formula & space group & case & functional & remark & result \\
\hline
GaN & - & Ge-on-N substitution, in its lowest form at each charge & HSE & not checked against measurements & formation energy change ΔE_form of the defect in charge state 0 for a -1.5% hydrostatic change in cell volume 345 meV; formation energy change ΔE_form of the defect in charge state 0 for a +1.5% hydrostatic change in cell volume -338 meV; E_form(ε_biax = -2%) − E_form(ε_biax = 0), (001) plane, q = 0 576 meV; E_form(ε_biax = +2%) − E_form(ε_biax = 0), (001) plane, q = 0 -729 meV; ΔE_form (-1% strain, uniaxial stress ∥ [100], q = 0, most stable orientation) 43 meV; ΔE_form (+1% strain, uniaxial stress ∥ [100], q = 0, most stable orientation) -144 meV \\
AlN & - & interstitial H paired with a Zr-on-Al substitution, in its lowest form at each charge & HSE & not checked against measurements & formation energy relative to the unstrained crystal at -1.5% hydrostatic volume strain, charge -1, Fermi energy at the valence band edge 263 meV; formation energy relative to the unstrained crystal at +1.5% hydrostatic volume strain, charge -1, Fermi energy at the valence band edge -257 meV; formation energy at -2% (001) biaxial strain relative to the unstrained crystal, charge state -1, Fermi level at the valence band maximum 808 meV; formation energy at +2% (001) biaxial strain relative to the unstrained crystal, charge state -1, Fermi level at the valence band maximum -827 meV; formation enthalpy change of the defect in charge state -1 with uniaxial loading along [100] to -1% strain, preferred orientation, Fermi energy at the valence-band edge 139 meV; formation enthalpy change of the defect in charge state -1 with uniaxial loading along [100] to +1% strain, preferred orientation, Fermi energy at the valence-band edge -159 meV \\
L12 Al3Sc & - & Ru-on-Al substitution & GGA-PBEsol & not checked against measurements & change in defect formation energy at -1.5% volumetric strain under hydrostatic deformation -24 meV; change in defect formation energy at +1.5% volumetric strain under hydrostatic deformation 25 meV; formation energy shift under -2% in-plane biaxial strain on (001), energetically preferred orientation -69 meV; formation energy shift under +2% in-plane biaxial strain on (001), energetically preferred orientation 19 meV; strain-induced shift in formation energy for the lowest-energy defect orientation, uniaxial stress along [100], -1% strain -20 meV; strain-induced shift in formation energy for the lowest-energy defect orientation, uniaxial stress along [100], +1% strain 5 meV \\
Si & - & Ta on a lattice site, in its lowest form at each charge & HSE & - & formation energy relative to the unstrained crystal at -1.5% hydrostatic volume strain, charge +1, Fermi energy at the valence band edge 4 meV; formation energy relative to the unstrained crystal at +1.5% hydrostatic volume strain, charge +1, Fermi energy at the valence band edge -11 meV; ΔEf at -2% biaxial strain in the (001) plane, lowest-energy defect orientation, q = +1, EF = E_VBM 59 meV; ΔEf at +2% biaxial strain in the (001) plane, lowest-energy defect orientation, q = +1, EF = E_VBM 112 meV; formation enthalpy change of the defect in charge state +1 with uniaxial loading along [110] to -1% strain, preferred orientation, Fermi energy at the valence-band edge 9 meV; formation enthalpy change of the defect in charge state +1 with uniaxial loading along [110] to +1% strain, preferred orientation, Fermi energy at the valence-band edge -26 meV \\
monoclinic HfO2 & P21/c & interstitial Hf, in its lowest form at each charge & HSE & not checked against measurements & formation energy relative to the unstrained crystal at -1.5% hydrostatic volume strain, charge +2, Fermi energy at the valence band edge 287 meV; formation energy relative to the unstrained crystal at +1.5% hydrostatic volume strain, charge +2, Fermi energy at the valence band edge -320 meV; formation energy at -2% (001) biaxial strain relative to the unstrained crystal, charge state +2, Fermi level at the valence band maximum 258 meV; ΔE^f (q = +2, EF = Ev, σ ∥ [100], ε = -1%) 6 meV; ΔE^f (q = +2, EF = Ev, σ ∥ [100], ε = +1%) -19 meV \\
β-Ga2O3 & C2/m & C on O's site next to N on O's site, in its lowest form at each charge & HSE & not checked against measurements & formation energy relative to the unstrained crystal at -1.5% hydrostatic volume strain, charge -1, Fermi energy at the valence band edge 102 meV; formation energy relative to the unstrained crystal at +1.5% hydrostatic volume strain, charge -1, Fermi energy at the valence band edge -99 meV; formation energy at -2% (001) biaxial strain relative to the unstrained crystal, charge state -1, Fermi level at the valence band maximum 540 meV; formation energy at +2% (001) biaxial strain relative to the unstrained crystal, charge state -1, Fermi level at the valence band maximum -576 meV; ΔE^f (q = -1, EF = Ev, σ ∥ [100], ε = -1%) 81 meV; ΔE^f (q = -1, EF = Ev, σ ∥ [100], ε = +1%) -74 meV \\
MgO & - & Cd-on-Mg substitution, in its lowest form at each charge & HSE & the supercell may bias an open shell's anisotropy; not checked against measurements & formation energy relative to the unstrained crystal at -1.5% hydrostatic volume strain, charge +1, Fermi energy at the valence band edge 134 meV; formation energy relative to the unstrained crystal at +1.5% hydrostatic volume strain, charge +1, Fermi energy at the valence band edge -129 meV; ΔEf at -2% biaxial strain in the (001) plane, lowest-energy defect orientation, q = +1, EF = E_VBM 225 meV; ΔEf at +2% biaxial strain in the (001) plane, lowest-energy defect orientation, q = +1, EF = E_VBM -238 meV; formation enthalpy change of the defect in charge state +1 with uniaxial loading along [110] to -1% strain, preferred orientation, Fermi energy at the valence-band edge 70 meV; formation enthalpy change of the defect in charge state +1 with uniaxial loading along [110] to +1% strain, preferred orientation, Fermi energy at the valence-band edge -22 meV \\
HfO4Zr & Pc & Mg-on-Hf substitution paired with a F-on-O substitution, an ordered alloy, in its lowest form at each charge & HSE & not checked against measurements & formation energy relative to the unstrained crystal at -1.5% hydrostatic volume strain, charge -1, Fermi energy at the valence band edge 13 meV; formation energy relative to the unstrained crystal at +1.5% hydrostatic volume strain, charge -1, Fermi energy at the valence band edge -20 meV; formation energy at -2% (001) biaxial strain relative to the unstrained crystal, charge state -1, Fermi level at the valence band maximum -82 meV; formation energy at +2% (001) biaxial strain relative to the unstrained crystal, charge state -1, Fermi level at the valence band maximum 1 meV; ΔE^f (q = -1, EF = Ev, σ ∥ [100], ε = -1%) -24 meV; ΔE^f (q = -1, EF = Ev, σ ∥ [100], ε = +1%) 15 meV \\